Simulation summary

zinc-blende InP [F-43m], Ge substituting for In, 1 in 27
functional: RPBE
remark: doubtful
net spin moment of the cell: 0.452 μB
largest spin moment on one atom: 0.054 μB

zinc-blende HfC [F-43m], neutral missing Hf atom (VHf), 32-atom supercell
functional: vdW-DF-cx
net spin moment of the cell: 2.049 μB
largest spin moment on one atom: 0.315 μB

Cd2Sn2GeO8 [P-1], Cr dopant on a Sn site (CrSn), 1 of 4 replaced
functional: DFT (PBEsol)
remark: doubtful: it relaxed to a cell whose proportions differ from the given one's by over 8%
net spin moment of the cell: 1.924 μB
largest spin moment on one atom: 1.849 μB

GaAl2P2As [P1], neutral missing P atom (VP) (site 2 of 4), 24-atom supercell
functional: WC
remark: doubtful
net spin moment of the cell: 0.000 μB
largest spin moment on one atom: 0.000 μB

In2AlN3 [Cm], neutral missing N atom (VN) (site 4 of 6), 24-atom supercell
functional: r2SCAN+D4
remark: doubtful
net spin moment of the cell: 0.458 μB
largest spin moment on one atom: 0.029 μB

HfGeO4 [I41/a], vanadium dopant on a Hf site, 1 of 4 replaced
functional: DFT (PBE)
net spin moment of the cell: 1.001 μB
largest spin moment on one atom: 1.014 μB

WSeTe, In dopant on a W site (InW) in a sheet, 1 of 12 replaced
functional: DFT (PBEsol)
remark: doubtful
net spin moment of the cell: 1 μB

TlGaSSe [P-6m2], As substituting for S, 1 in 8
functional: DFT-LDA
remark: doubtful
net spin moment of the cell: 0.215 μB
largest spin moment on one atom: 0.035 μB

Ba3AlAs3 [Cmce], neutral missing As atom (VAs) (next to 2 Al), 28-atom supercell
functional: DFT (PBE)
remark: doubtful
net spin moment of the cell: 0.000 μB
largest spin moment on one atom: 0.000 μB

In2GaAlO6 [P-6m2], P dopant on an O site (PO) (next to 3 Ga), with 4.17% phosphorus
functional: DFT (PBEsol)
remark: doubtful: the moment doesn't fit the electron count, so bands are partly filled on this k-mesh
net spin moment of the cell: 0.876 μB
largest spin moment on one atom: 0.247 μB

cubic Mg2Ge, Al dopant on a Ge site (AlGe), 1 of 8 replaced
functional: HSEsol
remark: doubtful
net spin moment of the cell: 0.250 μB
largest spin moment on one atom: 0.023 μB

D03 Fe3Al, Zn dopant on an Al site (ZnAl), 1 of 8 replaced
functional: WC
net spin moment of the cell: 46.1 μB
largest spin moment on one atom: 2.306 μB

WMoSTe3 [P3m1], neutral Te vacancy (site 3 of 3), 24-atom cell
functional: DFT (PBE)
remark: doubtful
net spin moment of the cell: 0.000 μB

In5NP2As2 [Cm], neutral missing In atom (VIn) (site 5 of 5), 30-atom supercell
functional: r2SCAN meta-GGA
remark: doubtful
net spin moment of the cell: 0.391 μB
largest spin moment on one atom: 0.115 μB

graphite (C) [P63/mmc], neutral C vacancy (site 1 of 2), 36-atom cell
functional: DFT-LDA
remark: doubtful: the moment doesn't fit the electron count, so bands are partly filled on this k-mesh
net spin moment of the cell: 0.748 μB
largest spin moment on one atom: 0.083 μB

CdZnSeTe [R3m], Al dopant on a Zn site (AlZn), with 25% aluminum
functional: revPBE
remark: doubtful
net spin moment of the cell: 0.004 μB
largest spin moment on one atom: 0.000 μB